ordered Ag<sub>3</sub>In<sub>0.5</sub>Al<sub>0.5</sub>(11-20) surface (space group R-3, No. 148), 7.6 Å thick layer
functional: LDA
work function Φ: 4.67 eV

Nb6Mo5Ge (space group Immm), (001) surface, 13.5 Å film
functional: HSE03
work function Φ: 4.77 eV

V<sub>8</sub>Au(101) surface (space group I4/mmm, No. 139), 11.6 Å thick layer
functional: MS0
work function Φ: 3.72 eV

Sc<sub>4</sub>ZrRh(110) surface (space group C2/m, No. 12), 6.3 Å thick layer
functional: r²SCAN
work function Φ: 3.02 eV

InAlAsSb(100) surface (space group Pmmn, No. 59), 12.5 Å thick layer
functional: PBEsol
remark: doubtful
work function Φ: 4.16 eV

Fe<sub>2</sub>Co<sub>3</sub>Pt<sub>5</sub>(110) surface (space group P4/mmm, No. 123), 3.8 Å thick layer
functional: PBEsol
work function Φ: 5.21 eV

Ag<sub>3</sub>Cu<sub>2</sub>(110) surface (space group I4/mmm, No. 139), 4.0 Å thick layer
functional: PBEsol
work function Φ: 4.64 eV

LuCo<sub>2</sub>Ge<sub>2</sub>(100) surface (space group I4/mmm, No. 139), 5.8 Å thick layer
functional: r2SCAN+rVV10
work function Φ: 4.36 eV

VMo<sub>2</sub>C<sub>2</sub>(11-20) surface (space group R-3m, No. 166), 10.3 Å thick layer
functional: LDA
work function Φ: 4.55 eV

VMnFeAl(110) surface (space group F-43m, No. 216), 8.0 Å thick layer
functional: PBEsol
remark: doubtful
work function Φ: 4.84 eV

rock-salt YS (space group Fm-3m), (001) surface, 13.6 Å film
functional: PBEsol
remark: doubtful
work function Φ: 2.54 eV

MoNi<sub>2</sub>, (001) slab, ~11 Å thick, outermost Ni replaced by Si
functional: PBEsol
work function Φ: 5.05 eV

MnFe<sub>4</sub>Co(11-20) surface (space group P3m1, No. 156), 3.6 Å thick layer
functional: HSE06
remark: doubtful: a missing or small moment may come from starting with too little spin, or none
work function Φ: 4.25 eV

Pd<sub>4</sub>Te(010) surface (space group Fdd2, No. 43), 6.6 Å thick layer
functional: PBEsol
work function Φ: 4.61 eV

Bi<sub>2</sub>Sb<sub>2</sub>Se<sub>3</sub>Te<sub>3</sub>, neutral Bi antisite on the Te site (3-fold site) in a sheet, periodic cell with 20 atoms
functional: LDA
remark: doubtful
work function Φ: 5.07 eV

CaMg<sub>2</sub>Cu<sub>2</sub>, (010) slab, roughly 9 angstroms thick, using the ordered phase's crystallographic axes, outermost magnesium atoms replaced by cadmium
functional: r²SCAN
work function Φ: 3.38 eV

Fe<sub>2</sub>Co<sub>5</sub>Si(100) surface (space group Pbam, No. 55), 12.0 Å thick layer
functional: HSE06
work function Φ: 4.01 eV

Sc<sub>8</sub>Te(10-10) surface (space group P-62m, No. 189), 7.2 Å thick layer
functional: r2SCAN+SOC
work function Φ: 3.40 eV

AgCuAu<sub>2</sub>Sn<sub>2</sub>(110) surface (space group Cmme, No. 67), 5.3 Å thick layer
functional: HISS
work function Φ: 4.56 eV

SrAgAl<sub>2</sub>Si(010) surface (space group Imm2, No. 44), 10.9 Å thick layer
functional: PBEsol
work function Φ: 3.67 eV

TaNi2P2, (11-20) film, about 15 Å thick (on the ordered crystal's own axes), with Ru for the outermost Ni
functional: PBEsol
work function Φ: 4.72 eV

FeCo<sub>5</sub>(10-10) surface (space group P-62m, No. 189), 7.4 Å thick layer
functional: r²SCAN
work function Φ: 4.46 eV

HfAgGe<sub>2</sub>(101) surface (space group P4/nmm, No. 129), 10.7 Å thick layer
functional: PBEsol
work function Φ: 4.91 eV

Y<sub>4</sub>IrAg<sub>3</sub>(110) surface (space group P4/mmm, No. 123), 12.4 Å thick layer
functional: vdW-DF-C09
work function Φ: 2.85 eV